Relaxed structures from a DFT study of Ga on Si's site next to Sc on Si's site in SiC (P63mc); 4H polytype, on the hexagonal site of Si and the quasi-cubic site of Si

They can include metastable forms, forms that only their symmetry keeps from distorting, and reference structures, such as a clean host or a free molecule. Many lattices were held, and may come from another functional. Learned potentials proposed many of the starting structures, and made any amorphous part.

A supercell with the defect (80 C, 1 Ga, 1 Sc and 78 Si atoms, charge -1, net moment 1 μB), relaxed in HSE06:
160
Lattice="-6.1558 10.6622 0 7.6948 -2.6655 -10.0772 -12.3116 -5.3311 0" pbc="T T T"
Si -4.616 -7.979 -10.074
Si -7.675 -2.669 -10.076
Si -4.619 -2.685 -10.074
Si 1.543 -2.657 -10.073
Si 6.154 -0.005 -10.075
Si -4.707 2.647 -10.042
Si -3.096 5.41 -10.037
C -6.156 -5.331 -8.184
C -3.077 -5.329 -8.187
C -7.691 -2.668 -8.185
C -4.617 -2.669 -8.184
C -1.539 -2.664 -8.187
C 1.541 -2.659 -8.183
C 4.615 -2.664 -8.191
C -9.234 0 -8.189
C -6.16 -0.002 -8.193
C -3.079 0.001 -8.197
C 0 0.004 -8.193
C 3.075 0.003 -8.193
C -10.775 2.673 -8.183
C -7.702 2.663 -8.188
C -4.636 2.657 -8.167
C 1.542 2.668 -8.191
C -6.154 5.333 -8.192
C 0.003 5.336 -8.19
C -3.076 5.353 -8.161
C -1.548 2.675 -8.075
Si -6.156 -3.555 -7.55
Si 0 -3.551 -7.56
Si -7.697 -0.891 -7.558
Si -4.616 -0.884 -7.567
Si -1.54 -0.882 -7.564
Si 1.532 -0.882 -7.559
Si 4.609 -0.889 -7.564
Si -9.24 1.776 -7.557
Si -0.014 1.789 -7.558
Si 3.075 1.78 -7.559
Si -7.695 4.441 -7.56
Si -4.617 4.442 -7.557
Si 1.536 4.442 -7.56
Si -0.003 7.109 -7.559
Si -4.615 -6.215 -7.547
Si -3.077 -3.555 -7.55
Si -6.167 1.77 -7.549
Si -3.072 1.78 -7.545
Si -1.536 4.438 -7.543
Si -3.08 7.12 -7.541
C -7.712 -6.227 -5.68
C -9.233 -3.555 -5.661
C -6.156 -3.556 -5.658
C -3.078 -3.558 -5.653
C -10.774 -0.888 -5.661
C -7.697 -0.89 -5.662
C -4.619 -0.876 -5.683
C -1.542 -0.882 -5.669
C 1.531 -0.889 -5.663
C -12.318 1.779 -5.665
C -9.237 1.776 -5.663
C -6.159 1.772 -5.664
C 0.01 1.774 -5.653
C -10.771 4.447 -5.65
C -7.687 4.438 -5.671
C -4.609 4.439 -5.666
C -6.157 7.108 -5.666
C -3.084 7.112 -5.651
C -3.089 1.773 -5.649
C -1.537 4.459 -5.645
Si -1.538 2.669 -5.051
Si -6.176 -5.341 -5.042
Si -10.771 -2.666 -5.037
Si -7.692 -2.668 -5.036
Si -1.54 -2.657 -5.045
Si -4.615 -2.645 -5.044
Si -12.311 0.005 -5.034
Si -9.234 0 -5.038
Si -6.154 0.001 -5.041
Si -3.081 0.004 -5.037
Si -0.003 0.005 -5.038
Si 3.07 -0.002 -5.042
Si -10.779 2.666 -5.042
Si -7.69 2.661 -5.046
Si -4.618 2.662 -5.037
Si -9.216 5.324 -5.012
Si -6.145 5.327 -5.047
Si -3.074 5.333 -5.033
Si -4.622 7.999 -5.035
Si -1.544 7.997 -5.037
C -9.262 -5.334 -3.152
C -4.613 -2.548 -3.196
C -6.159 0.011 -3.154
C -7.672 2.643 -3.17
C -10.784 2.656 -3.164
C -1.534 2.67 -3.152
C -12.42 5.268 -3.193
C -6.116 5.323 -3.17
C -7.692 8.012 -3.166
C -10.77 -2.663 -3.146
C -7.693 -2.668 -3.145
C -12.306 -0.003 -3.147
C -9.232 -0.001 -3.147
C -3.068 0.017 -3.147
C -0.007 0.003 -3.149
C -13.864 2.645 -3.146
C -4.613 2.665 -3.149
C -9.132 5.276 -3.128
C -3.07 5.324 -3.146
C -4.622 7.994 -3.145
Ga -10.799 6.232 -2.59
Si -7.714 -4.457 -2.532
Si -10.784 -4.441 -2.521
Si -12.31 -1.777 -2.52
Si -9.23 -1.777 -2.518
Si -6.147 -1.761 -2.533
Si -3.079 -1.763 -2.533
Si -13.848 0.878 -2.519
Si -10.773 0.886 -2.516
Si -7.686 0.886 -2.52
Si -4.615 0.89 -2.524
Si -1.538 0.898 -2.522
Si -12.327 3.548 -2.533
Si -9.214 3.496 -2.54
Si -15.395 3.551 -2.522
Si -6.151 3.554 -2.527
Si -3.073 3.551 -2.521
Si -7.629 6.235 -2.537
Si -4.6 6.215 -2.516
Si -6.158 8.892 -2.516
C -9.227 3.334 -0.702
C -7.498 6.328 -0.7
C -10.78 -4.431 -0.623
C -12.317 -1.789 -0.622
C -9.236 -1.775 -0.622
C -6.175 -1.749 -0.629
C -13.836 0.882 -0.622
C -10.79 0.852 -0.621
C -7.677 0.862 -0.623
C -4.612 0.89 -0.624
C -1.54 0.892 -0.622
C -15.388 3.554 -0.625
C -12.309 3.551 -0.626
C -6.152 3.556 -0.63
C -3.072 3.553 -0.622
C -13.902 6.221 -0.629
C -4.57 6.217 -0.62
C -11.088 6.402 -0.618
C -9.227 8.885 -0.625
C -6.133 8.925 -0.62
Sc -9.295 5.364 -0.17
Si -10.774 -2.662 0
Si -7.702 -2.663 -0.005
Si -9.232 -0.002 -0.002
Si -3.076 0.002 -0.004
Si -10.772 2.626 -0.013
Si -7.69 2.64 -0.01
Si -13.851 2.658 -0.005
Si -4.618 2.669 -0.006
Si -15.419 5.326 -0.001
Si -6.123 5.346 -0.012
Si -7.658 8.014 -0.011
Si -4.613 7.995 -0.004
